Calculated properties

When VO2 in Pbca is calculated with r2SCAN meta-GGA, the saturation magnetic polarisation Js is 0.38 T and the spin polarization P at the Fermi energy is 100 %.
We ran r2SCAN with HSE06 band edges on Be on B's site in BaSb2B2O7 in R32 (in the growth that favours it most) (remark: further charges may be stable) and found that its formation energy (EF = Eg/2) is 1.01 eV.
When the (010) surface of Sm2Ta2O7Cl2 in C2/m (ending in Sm2Ta2O7Cl2 over Sm2Ta2O7Cl2, from the bulk band edges) is calculated with r2SCAN meta-GGA (remark: 4f levels left out), the E_vac − E_CBM is 3.05 eV.
When the (1 0 0) monoclinic Ba4SrAu3 surface in Cc (outermost layer Ba, subsurface Au and, on the other side, outermost layer Sr, subsurface Au) is calculated with r2SCAN meta-GGA, the averaged surface energy E_surf is 0.39 J/m2 and the average isotropic surface stress (positive = tensile) is 0.1 N/m.
When a Be(Al) center in rhombohedral MgAl2TiO6 in R3 (3a site at (0, 0, 0.21)) is calculated with r2SCAN with HSE06 band edges, the zero-phonon line energy E_ZPL for capture of an electron by the defect with charge 0 is 3.99 eV, the lattice reorganization energy λ (e⁻ capture, initial q = 0) is 1.23 eV, the mean phonon energy of the q → q − 1 electron-capture transition with q = 0 is 70 meV, the lower limit on the Huang–Rhys factor for electron capture by a center of charge 0 is 17.5, the classical barrier height Eb for radiationless electron capture at defect charge 0 is 1.55 eV and the free-to-bound emission peak (radiative electron capture, initial q = 0) is 2.76 eV.
We ran HSE06 hybrid DFT on the (1 0 1) tetragonal Sr2FeO3F surface in P4/nmm (outermost layer half a plane of Fe2O2, subsurface OF, from the bulk band edges) and found that its E_vac − E_CBM is 1.30 eV.
When the C(O)–F(i) pair in monoclinic HfO2 is calculated with HSE06 hybrid DFT (remark: C_O–F_i can rearrange into a lower defect), the metastable ε(3−/2−) − Ev is 3.13 eV and the metastable Ec − ε(3−/2−) is 2.56 eV.
We ran r2SCAN+rVV10 on the (010) surface of Sb2S3 in P-1 (ending in S over S and Sb) and found that its isotropic surface stress f (tensile positive) is 0.1 N/m.
When a Cl(Se) center in tetragonal Ba2TeSe2 in I4/mmm is calculated with HSE06 hybrid DFT (remark: further charges may be stable), the ε(−/+) − Ev is 1.24 eV and the Ec − ε(−/+) is 0.72 eV.
When Si on Al's site in CuCdAlTe3 in Cm (in the growth that favours it most) is calculated with r2SCAN+rVV10 with HSE06 band edges (remark: further charges may be stable), the defect formation energy of the +1 charge state for EF at the valence band edge is 0.21 eV, the defect formation energy of the 0 charge state for EF at the valence band edge is 1.16 eV, the defect formation energy of the -1 charge state for EF at the valence band edge is 2.09 eV and the defect formation energy of the -2 charge state for EF at the valence band edge is 4.29 eV.
We ran r2SCAN with HSE06 band edges on Mg on Cu's site in BaCu2Se2 in Pnma (site 4c at 0.06 0.25 0.89, in the growth that favours it most) (remark: further charges may be stable) and found that its defect formation energy of the +1 charge state for EF at the valence band edge is 0.62 eV and its defect formation energy of the 0 charge state for EF at the valence band edge is 2.29 eV.
When the (001) surface of Ti3PtGa2 in P4/mmm (ending in Ti over Pt) is calculated with r2SCAN meta-GGA, the work function φ is 3.85 eV.